First-principles data

Compound & Method & Remark & low-frequency dielectric constant \\
\hline
In$_{35.1}$Mg$_{6.2}$O$_{58.8}$ glass & r2SCAN & a learned potential made the glass & 14.8 \\
amorphous B65Al18Zr17 oxide & r2SCAN & a learned potential made the glass & 7.16 \\
Ta$_{14.2}$Zr$_{10.6}$Al$_{7.4}$O$_{67.8}$ glass & r2SCAN & a learned potential made the glass & 18.1 \\
germanium-tellurium-sulfur glass (17 at.% Ge, 30 at.% Te and 53 at.% S) & r2SCAN & a learned potential made the glass & 11.9 \\